Calculated properties

With HSE06, we obtain for interstitial Ti in monoclinic HfO2 [P21/c] (net spin 1 μB at charge +1 and 0 μB at charge 0) (remark: the spin is unsure) a ΔQ (+1/0) of 2.71 amu^½ Å and a ΔR$_{max}$ between charge states +1 and 0 of 0.17 Å.

With r2SCAN, we obtain for Re substituting for Ga in wurtzite GaN [P6$_{3}$mc, #186] (spin magnetic moments of 0 and 1 μB in charge states +4 and +3, respectively) (remark: an unsure charge correction; one charge would lose its carrier to a band) a ΔQ (+4/+3) of 1.31 amu^½ Å and a ΔR$_{max}$ between charge states +4 and +3 of 0.06 Å.

Calculations on Zn substituting for Si in β-Si$_{3}$N$_{4}$ (spin magnetic moments of 1 and 0 μB in charge states -1 and -2, respectively) with HISS yield a ΔQ (-1/-2) of 1.22 amu^½ Å and a ΔR$_{max}$ between charge states -1 and -2 of 0.10 Å.

Calculations on interstitial H near the SiO$_{2}$/4H-SiC interfaces on both polar faces (4.6 Å into the 4H-SiC from interface 1, the Si face, (0001), of 4H-SiC against SiO2, bonded to 1 C + 1 Si at charge +1, bonded to 3 Si at charge -1) with HSE06 (remark: one site in one model; its depth differs with its charge; this method missed its lab check; includes rebonding) yield a ΔQ (+1/-1) of 3.9 amu^½ Å.

With HISS, we obtain for interstitial Fe in α-quartz SiO$_{2}$ (total spin moment of 3 μB in the -1 charge state and 2 μB in the -2 charge state, with a metastable structure in the -2 charge state) a ΔQ (-1/-2) of 12.28 amu^½ Å and a ΔR$_{max}$ between charge states -1 and -2 of 0.85 Å.

Calculations on F on C's site in 4H-SiC [P63mc] (on the quasi-cubic site of C, net spin 0 μB at charge +1 and 1 μB at charge 0) with r2SCAN yield a ΔQ (+1/0) of 1.92 amu^½ Å and a ΔR$_{max}$ between charge states +1 and 0 of 0.29 Å.

Calculations on a defect pair of interstitial Cu and C on a lattice site in diamond cubic Si [Fd-3m, #227] (spin magnetic moments of 0 and 1 μB in charge states +1 and 0, respectively) with HISS (remark: one charge is never the lowest (negative U); the pair isn't bound at some charges) yield a ΔQ (+1/0) of 0.45 amu^½ Å and a ΔR$_{max}$ between charge states +1 and 0 of 0.03 Å.

Calculations on O vacancy near the amorphous Al$_{2}$O$_{3}$/amorphous SiO$_{2}$ interface (0.6 Å from interface 1 in a-Al$_{2}$O$_{3}$, coordinated by 1 Al and 1 Si) with HSE06 (remark: one site in one model; a lower structure may be missing; this method missed its lab check; includes rebonding) yield a ΔQ (+2/0) of 12.3 amu^½ Å.

With DD-r²SCAN, we obtain for S on O's site in InGaZnO4 [P2/m] (with its cations ordered, on the O site with 2 Ga + 2 Zn neighbours at a mean 2.03 Å, net spin 0 μB at charge +2 and 1 μB at charge +1, in a metastable form at charge +2) (remark: one charge is never the lowest (negative U)) a ΔQ (+2/+1) of 8.49 amu^½ Å and a ΔR$_{max}$ between charge states +2 and +1 of 0.70 Å.

Calculations on H interstitial near the amorphous SiO$_{2}$/amorphous InGaZnO$_{4}$ interface (site in a-InGaZnO$_{4}$ at 4.0 Å from interface no. 2, bound to 1 O in the +1 state and to 1 Ga in the -1 state) with HSE06 (remark: one site in one model; one charge is only metastable; its depth differs with its charge; this method missed its lab check; includes rebonding) yield a ΔQ (+1/-1) of 18.5 amu^½ Å.